formula & theory & remark & result \\
\hline
polar orthorhombic hafnia-structured ZrO2(110) covered by Pt(001) & r2SCAN+rVV10 & - & spacing 2.08 Å \\
Cmc21 Si2N2O(110) covered by Pnma NdBO3(101) & r2SCAN+rVV10 with HSE06 band edges & 4f levels left out & valence offset (film less substrate) -1.36 eV; conduction offset (film less substrate) -1.59 eV \\